Calculated properties

Calculations on SrMgGa4 (P6/mmm) with DFT (PBEsol) yield a bulk modulus of 47 GPa.
With DFT (PBEsol), we obtain for Ga4GeO4 (I-4) a bulk modulus of 77 GPa.